Task: estimate the r2SCAN+rVV10 result for the reaction Si-O + H2 → Si-H + H-O of one molecule with one Si-O bond in amorphous HfSiO4 (at one 1.65 Å bond picked as typical, with the attacked Si bonded to 4 O, and the leaving O to 1 Si and 2 Hf at angles of 95° and 127° to the bond, at the transition state) (remark: a learned potential made the glass; other bonds change too; a higher saddle may lie on the way).
Answer: imaginary frequency (rest of the glass fixed) 743 cm^-1, separation between the Si under attack and the departing O 2.33 Å, Si···H separation of the attacked centre and the guest molecule's attacking atom 1.66 Å, r(attacking H···transferred H) 0.88 Å and distance between the leaving-group oxygen and the transferring hydrogen 1.41 Å